Computed values

We ran transition-state theory on RPBE with r2SCAN+rVV10's prefactor on a single Ti adatom on Al(111) under 3% of biaxial tension (remark: not checked against measurements; the prefactor is assumed, and may be tenfold off) and found that its rate per path of exchange with a surface atom (25 °C) is 8.5e+08 s⁻¹, its rate per path of exchange with a surface atom (100 °C) is 4.5e+09 s⁻¹, its rate per path of exchange with a surface atom (250 °C) is 3e+10 s⁻¹ and its rate per path of exchange with a surface atom (400 °C) is 8.6e+10 s⁻¹. When a freestanding 3.09-nm-thick (010)-oriented thin film of Si2 Ti1 [Fddd] (with a the shortest axis and c the longest, 45 atomic layers, both faces Si-terminated and cut 0.72 Å above the next Ti layer, 300 K, current along [100], by projection on atomic spheres) is calculated with DFT (r2SCAN), the share of the ballistic conductance carried by surface states (over 75% of their weight within 5 Å of the surface) is 4 %. We ran LAK on r2SCAN geometries on a Zn atom (neighbours O at 1.85, 1.92 and 1.95 Å; nearest metal Ga at 2.64 Å; 2.34 Å from the defect) at an O vacancy (charge +2; the missing O was bonded to 1 Ga and 3 Zn; nearest metals Ga at 2.1 Å, Zn at 2.2 Å, Zn at 2.3 Å, Zn at 2.4 Å and Zn at 3.7 Å) in amorphous gallium zinc oxide with an atomic Ga:Zn ratio of 1:1 (remark: such values missed their lab check; a learned potential made the glass) and found that its quadrupole coupling C_Q of ⁶⁷Zn is 48.9 MHz and its field-gradient asymmetry η is 0.65. We ran harmonic transition-state theory on r2SCAN+rVV10//rev-vdW-DF2 on the reaction Cu(hfac)(vtms)* → Cu(CF3C(O)CC(CF3)O)(vtms)* + H* on Al/Cu-terminated η2-CuAl(001) (axes b < c < a) (hfac: hexafluoroacetylacetonate, vtms: vinyltrimethylsilane, SiC5H12) (remark: the same calculation in rev-vdW-DF2 missed its lab check on barriers; the barrier may be too low, as DFT didn't follow the whole path; a much lower path may exist; it probably has a faster way to split) and found that its log10 of the forward rate constant in s⁻¹ (200 °C) is -6.8, its log10 of the forward rate constant in s⁻¹ (300 °C) is -3.3, its log10 of the forward rate constant in s⁻¹ (400 °C) is -0.7, its log10 of the backward rate constant in s⁻¹ (300 °C, per site at unit coverages) is 5.6 and its log10 of the reaction probability per collision from the gas (300 °C) is 0.0. We ran binary-encounter-Bethe (BEB) theory on G0W0 levels//ωB97X-D3(BJ) on gaseous Zn(OiPr)2 (name: diisopropoxozinc) (remark: not checked against measurements) and found that its total electron-impact ionization cross section at 70 eV is 23.1 Å², its total electron-impact ionization cross section at 100 eV is 23.1 Å², its total electron-impact ionization cross section at 200 eV is 19.2 Å², its total electron-impact ionization cross section at 500 eV is 11.9 Å² and its total electron-impact ionization cross section at 1000 eV is 7.42 Å². When the TiN/Al<sub>0.67</sub>Sc<sub>0.33</sub>N/TiN stack in short circuit ((0001)-oriented wurtzite film, Ti-terminated (111) electrodes) (8 cation planes thick, ordered alloy with zigzag chains of the rarer cation, rock-salt TiN strained to fit the film, single domain, with 1/3 O added for each outermost cation at its top interface, polarized away from the top interface, planes counted from the interface that the polarization points away from) is calculated with r2SCAN+rVV10 (remark: not checked against measurements; the electrode is strained by up to 5.6%; an interface reacted), the out-of-plane polar cation-anion offset in cation plane 7 is 0.55 Å and the out-of-plane polar cation-anion offset in cation plane 8 is 0.59 Å. We ran hybrid DFT (HSE06) on Ir on Zr's site in monoclinic ZrO2 [P21/c] (net spin 0 μB at charge -1 and 1 μB at charge -2) (remark: one charge is never the lowest (negative U)) and found that its mass-weighted displacement ΔQ between the charge states (-1/-2) is 15.72 amu^½ Å and its largest displacement of an atom between the charge states (-1/-2) is 1.06 Å. When gaseous RuCl2(CO)4 (name: tetracarbonyldichlororuthenium) is calculated with binary-encounter-Bethe (BEB) theory on G0W0 levels//ωB97X-D3(BJ) (remark: not checked against measurements), the total electron-impact ionization cross section at 10 eV is 0.0452 Å², the total electron-impact ionization cross section at 12 eV is 1.17 Å², the total electron-impact ionization cross section at 15 eV is 3.83 Å², the total electron-impact ionization cross section at 20 eV is 8.22 Å², the total electron-impact ionization cross section at 30 eV is 15.7 Å² and the total electron-impact ionization cross section at 50 eV is 22.2 Å². When interstitial molecular N<sub>2</sub> in amorphous indium gallium oxide (In:Ga = 1:2) is calculated with DD-PBE0 (remark: a learned potential made the glass; not checked against measurements; a lower hop is often missed; one hop doesn't show how mobile it is), the standard deviation over sites beside voids of the lowest single-hop barrier (charge 0, N2 moves to another place) is 0.72 eV. When the gas-phase dissociative ionization e⁻ + BMe2(Me-amd) → BMe(Me-amd)⁺ + CH3 + 2 e⁻ (Me-amd: N,N'-dimethylacetamidinato) is calculated with B2GP-PLYP-D3(BJ)//ωB97X-D3(BJ) (remark: not checked against measurements), the thermochemical threshold energy at 0 K is 8.41 eV. When the Cu-F complex (substitutional Cu and off-center substitutional F on two Mo sites) in Mo [Im-3m] (108-site supercell, 2.58 Å apart, on lattice sites 2.73 Å apart, sharing 1 host neighbour, F beside 4 Mo) is calculated with DFT (r2SCAN), the change in the relaxation volume on pairing is 0.2 Å³, the largest displacement of a host atom is 0.08 Å, the Bader charge of Cu is -0.35 e, the shortest Cu-Mo distance is 2.61 Å, the displacement of Cu off the lattice site is 0.20 Å and the Bader charge of F is -0.78 e. We ran DFT (r2SCAN) on Zn<sub>2</sub>SnO<sub>4</sub> (P<sub>4122</sub>) with 3.12% of the Zn atoms replaced by W (7.7×10²⁰ cm⁻³) (periodic array of neutral dopants, site beside 6 O, at the undoped r2SCAN lattice, site symmetry 2, no spin-orbit coupling) (remark: not checked against measurements) and found that its shift on doping of the lowest level into which the conduction band edge splits (majority spin) is -0.063 eV, its spectral weight of the lowest level into which the conduction band edge splits (majority spin) is 92 %, its shift on doping of the second-lowest level into which the conduction band edge splits (majority spin) is 0.295 eV and its spectral weight of the second-lowest level into which the conduction band edge splits (majority spin) is 7 %.